| formula | case | method | remark | result |
|---|---|---|---|---|
| amorphous InGaZnO4 (cooled at 3 K/ps) | O atom (neighbours Ga at 1.88 Å (which has 4 O), In at 2.22 Å (6 O), In at 2.28 Å (5 O), In at 2.31 Å (6 O)), defect-free, quenched sample 2 | LAK ΔSCF on r²SCAN geometries | not checked against measurements; a learned potential made the glass | O 1s core-level binding energy shift relative to the O average in the defect-free film 0.07 eV |
| amorphous SiO<sub>2</sub> film surface with an areal OH density of 4.1/nm² | reaction O-H* + AlCl3 → O-AlCl2* + HCl, slab cell with a surface area of 1.45 nm² | rev-vdW-DF2//r²SCAN+rVV10 | r2SCAN+rVV10 missed its lab check on barriers; one patch of a glass that a learned potential made; the adsorbed and transition states count from slightly different forms of the surface; the slab has a lower form | ΔE‡ (from the adsorbed state) 0.69 eV |